| formula | symmetry | case | functional | remark | result | observed |
|---|---|---|---|---|---|---|
| RhPt₃ | I4/mmm | - | r2SCAN | - | cell length a 3.903 Å; cell parameter along the c axis 7.821 Å | - |
| MgZr3Ti2 | P4/mmm | In substituting for Mg, 1 in 4 | r2SCAN | - | cell length a 3.052 Å; cell parameter along the c axis 13.60 Å; doped-site bond distance d_avg, averaged over the 12 nearest neighbours 3.235 Å; ΔV/V (per-atom volumes) -0.716 % | - |
| Y₄SnPTe₂ | P2/m | substitutional I on the Te site (site 1 of 2), 1 in every 8 substituted | r2SCAN | - | cell length a 7.428 Å; cell length b 4.261 Å; cell parameter along the c axis 7.544 Å; doped-site bond distance d_avg, averaged over the 6 nearest neighbours 3.324 Å; ΔV/V (per-atom volumes) 0.423 % | - |
| Ti₅ZnAl₄ | P4/mmm | - | r2SCAN | - | cell length a 2.808 Å; cell parameter along the c axis 20.13 Å | - |
| BaSr₂GaO₄F | I4/mcm | - | HSE06 | - | cell length a 6.908 Å; cell parameter along the c axis 11.43 Å | - |
| In₂S₃ | Fddd | - | r2SCAN | - | cell length a 7.537 Å; cell length b 10.77 Å; cell parameter along the c axis 22.73 Å; crystallographic density Dx 4.690 g cm⁻³; average distance from each atom to its closest neighbor 2.578 Å; minimum atomic pair distance r_min 2.569 Å | In2S3 (β, I41/amd): density 4.613 g/cm³ (single crystal) |
| β-CuGaO₂ | - | substitutional S on the O site (site 2 of 2), 1 in every 16 substituted | r2SCAN | - | cell length a 5.447 Å; cell length b 6.587 Å; cell parameter along the c axis 5.429 Å; doped-site bond distance d_avg, averaged over the 3 nearest neighbours 2.200 Å; ΔV/V (per-atom volumes) 3.428 % | - |
| Li2AgInCl6 | R3 | Pb substituting for In, 1 in 4 | r2SCAN | - | cell length a 6.546 Å; cell parameter along the c axis 18.05 Å; doped-site bond distance d_avg, averaged over the 6 nearest neighbours 2.829 Å; ΔV/V (per-atom volumes) 2.531 % | - |
| Hf₃TiS₈ | R3̄m | - | HSE06+D3 | - | cell length a 7.129 Å; cell parameter along the c axis 18.30 Å; crystallographic density Dx 5.195 g cm⁻³; average distance from each atom to its closest neighbor 2.473 Å; mean interlayer d-spacing 6.099 Å | - |
| MnP₄ | Cc | - | r2SCAN | - | cell length a 5.096 Å; cell length b 10.50 Å; cell parameter along the c axis 10.86 Å | - |
| In₈PAs₇ | Cm | - | r2SCAN | - | cell length a 7.448 Å; cell length b 4.301 Å; cell parameter along the c axis 28.20 Å | - |
| PtAgCu₂ | R3̄m | substitutional Co on the Pt site, 25% Co doping | r2SCAN | - | cell length a 2.717 Å; cell parameter along the c axis 51.83 Å; doped-site bond distance d_avg, averaged over the 12 nearest neighbours 2.620 Å; ΔV/V (per-atom volumes) -1.652 % | - |
| Ba₂GeO₄ | I4/mmm | substitutional Na on the Ba site, 1 in every 10 substituted | r2SCAN | - | cell length a 3.976 Å; cell parameter along the c axis 13.01 Å; doped-site bond distance d_avg, averaged over the 9 nearest neighbours 2.728 Å; ΔV/V (per-atom volumes) -1.122 % | - |
| LaPt₂Ni | C2/m | substitutional Zr on the La site (20-fold site), 1 in every 9 substituted | PBEsol | - | cell length a 9.275 Å; cell length b 5.355 Å; cell parameter along the c axis 8.948 Å; doped-site bond distance d_avg, averaged over the 20 nearest neighbours 3.240 Å; ΔV/V (per-atom volumes) -0.945 % | - |
| hexagonal InGaO₃ | P6₃/mmc | substitutional Y on the In site, 1 in every 6 substituted | HSE06 | - | cell length a 3.344 Å; cell parameter along the c axis 11.99 Å; doped-site bond distance d_avg, averaged over the 6 nearest neighbours 2.270 Å; ΔV/V (per-atom volumes) 1.166 % | - |
| LaRhSn₅ | P4/mmm | - | r2SCAN | doubtful: the cell's symmetry or starting geometry may have kept it from a lower structure | cell length a 4.710 Å; cell parameter along the c axis 7.822 Å | - |
| Fe₃Pd₅ | Cmmm | - | r2SCAN | - | cell length a 7.604 Å; cell length b 7.789 Å; cell parameter along the c axis 3.804 Å | - |
| CaZrIr₂Al | I4̄m2 | - | r2SCAN | - | cell length a 4.221 Å; cell parameter along the c axis 11.34 Å; crystallographic density Dx 8.920 g cm⁻³; average distance from each atom to its closest neighbor 2.719 Å; minimum atomic pair distance r_min 2.549 Å | - |
| TiSSe | - | substitutional N on the S site in a sheet, 1 in every 12 substituted | PBEsol | - | cell length a 3.399 Å; geometric thickness (center to center of the outermost atoms) 3.045 Å; doped-site bond distance d_avg, averaged over the 3 nearest neighbours 1.907 Å; per-atom area change ΔA/A0 -0.884 % | - |
| Ba₅SnS₆ | C2/m | - | HSE06 | - | cell length a 7.743 Å; cell length b 13.41 Å; cell parameter along the c axis 7.736 Å; crystallographic density Dx 4.376 g cm⁻³; average distance from each atom to its closest neighbor 3.105 Å; ∠(a, c) of the conventional cell 109.5 degrees | - |
| Ga3Bi | P4mm | - | PBEsol | - | cell length a 4.016 Å; cell parameter along the c axis 5.421 Å | - |
| Ti₂Sn | P6₃/mmc | substitutional Zr on the Ti site (14-fold site), 1 in every 24 substituted | r2SCAN | - | cell length a 4.744 Å; cell parameter along the c axis 5.638 Å; doped-site bond distance d_avg, averaged over the 14 nearest neighbours 3.063 Å; ΔV/V (per-atom volumes) 0.911 % | - |
| V₅Se₄ | I4/m | substitutional Y on the vanadium site (12-fold site), 1 in every 15 substituted | r2SCAN | - | cell length a 9.447 Å; cell parameter along the c axis 3.334 Å; doped-site bond distance d_avg, averaged over the 12 nearest neighbours 2.809 Å; ΔV/V (per-atom volumes) 3.734 % | - |
| Cs2NiBrCl5 | I4mm | Se substituting for Br, 1 in 4 | r2SCAN | - | cell length a 7.403 Å; cell parameter along the c axis 9.858 Å; ⟨dNN⟩ at the dopant site 2.319 Å; ΔV/V (per-atom volumes) -0.642 % | - |
| YNi3Cu9 | P-1 | Pt substituting for Cu (next to 10 Cu, 3 Ni and 1 Y), 1 in 18 | r2SCAN | - | cell length a 4.775 Å; cell length b 6.320 Å; cell parameter along the c axis 6.337 Å; doped-site bond distance d_avg, averaged over the 14 nearest neighbours 2.723 Å; ΔV/V (per-atom volumes) 0.977 % | - |
| SrCa2PSb | P4mm | - | HSE06 | - | cell length a 5.337 Å; cell parameter along the c axis 6.147 Å; crystallographic density Dx 3.039 g cm⁻³; average distance from each atom to its closest neighbor 2.881 Å; mean Sr NN distance 2.909 Å | - |
| Fe₅Pt₂PdNi₂ | Pmmm | - | PBEsol | - | cell length a 2.621 Å; cell length b 3.631 Å; cell parameter along the c axis 13.05 Å; crystallographic density Dx 11.95 g cm⁻³; average distance from each atom to its closest neighbor 2.515 Å; minimum atomic pair distance r_min 2.422 Å | - |
| GaAlPSb | P-4m2 | Si substituting for P (next to 4 Al), 1 in 8 | r2SCAN | - | cell length a 4.091 Å; cell parameter along the c axis 11.78 Å; doped-site bond distance d_avg, averaged over the 4 nearest neighbours 2.440 Å; ΔV/V (per-atom volumes) 0.612 % | - |
| Rb₂MgMnF₆ | Fm3̄m | substitutional Ca on the Mg site, 1 in every 4 substituted | r2SCAN | - | cell length a 8.391 Å; doped-site bond distance d_avg, averaged over the 6 nearest neighbours 2.180 Å; ΔV/V (per-atom volumes) 3.967 % | - |
| V2GaC | R-3m | - | r2SCAN | - | cell length a 2.923 Å; cell parameter along the c axis 19.36 Å; crystallographic density Dx 6.385 g cm⁻³; average distance from each atom to its closest neighbor 2.187 Å; minimum atomic pair distance r_min 2.009 Å | V2GaC (P63/mmc): density 6.39 g/cm³ (theoretical density from lattice parameters) |
| Y₃Ta₆ON₁₁ | Cm | middle one of the dopant pairs | r2SCAN | - | cell length a 10.15 Å; cell length b 9.380 Å; cell parameter along the c axis 10.32 Å; closest separation of the O atom pair 4.109 Å | - |
| SrPdAs | P6₃/mmc | substitutional Ag on the Pd site, 1 in every 8 substituted | r2SCAN | - | cell length a 4.308 Å; cell parameter along the c axis 8.920 Å; doped-site bond distance d_avg, averaged over the 3 nearest neighbours 2.546 Å; ΔV/V (per-atom volumes) 0.651 % | - |